{"compound": "gaseous BH2(SMe2)", "system": "name: (dimethyl sulfide)dihydridoboron", "method": "ωB97M-V//ωB97X-D3(BJ)", "remark": "not checked against measurements", "adiabatic ionization energy [eV]": 5.80}
{"compound": "a-SiO₂ substrate with 4.1 Si-CH₃ sites per square nanometre", "system": "reaction RuO4 → RuO4* (with its Ru=O added across a bond of the surface's Si, which opens), 1.45 nm² cell, gas at 10 Pa", "method": "transition-state theory on HSE06-D3(BJ)//r2SCAN+rVV10", "remark": "r2SCAN+rVV10 missed its lab check on sticking probabilities; a lower, reacted state exists; may include the release of crowding strain; one patch of a glass that a learned potential made; the slab may have a lower form; with estimated vibrations", "log10 of the rate constant of the reaction from the adsorbed state in s⁻¹ (250 °C)": -8.6}
{"compound": "pair of neutral Mg and V atoms in vacuum", "system": "lowest electronic state found, head-on collision, by centre-of-mass energy", "method": "scalar-relativistic LDA", "remark": "not checked against measurements", "distance of closest approach (at 1 eV) [Å]": 1.961, "distance of closest approach (at 3 eV) [Å]": 1.745, "distance of closest approach (at 10 eV) [Å]": 1.441, "distance of closest approach (at 30 eV) [Å]": 1.169, "distance of closest approach (at 100 eV) [Å]": 0.892, "distance of closest approach (at 300 eV) [Å]": 0.627}
{"compound": "gaseous Sb(NH2)3", "system": "name: triamidoantimony", "method": "ωB97M-V without VV10//ωB97X-D3(BJ)", "remark": "not checked against measurements", "mean static electronic polarizability [Å³]": 10.6}
{"compound": "pristine RuAl(110)", "system": "O atom (in O3Ru; bonded to Ru) of reacted RuO4 (split into O2Ru (on Al and Ru) and 2 × O (on Al and Ru)), coverage 1.00 per nm²", "method": "RPBE ΔSCF on r2SCAN+rVV10 geometries", "remark": "not checked against measurements; other products may be lower", "core-level O 1s binding-energy shift (relative to O bonded to Ru in gaseous RuO4, after adding the adsorbate-free surface's work function) [eV]": -5.25}
{"compound": "GaAs", "space_group": "F-43m", "system": "Mn on Ga's site at the As core of the 90° Shockley partial, Burgers vector 1/6⟨112⟩, line along ⟨110⟩, glide plane (111), core structure: glide set, with the double-period reconstruction, one defect per 16.0 Å of line", "method": "HSE06 on r2SCAN geometries", "remark": "the same calculation in r2SCAN missed its lab check in Si; includes the potential of a charged line, which depends on the cell", "binding energy to the dislocation (positive if they attract, charge -1) [eV]": 0.78}
{"compound": "gas-phase dissociative electron attachment e⁻ + nPrCHO → CH3CH2CHCHO⁻ + H", "system": "parent molecule: butanal", "method": "B2GP-PLYP-D3(BJ)//ωB97X-D3(BJ)", "remark": "not checked against measurements", "thermochemical threshold energy at 0 K [eV]": 2.09}
{"compound": "Y-doped wurtzite AlN with Y on 4.17% of cation sites", "system": "stress-free, one quasi-random Al46Y2N48 cell, single domain", "method": "r2SCAN+rVV10", "clamped-ion piezoelectric constant e33 [C/m²]": -0.45, "internal-strain part of the piezoelectric constant e33 [C/m²]": 2.04, "clamped-ion elastic constant C33 [GPa]": 455}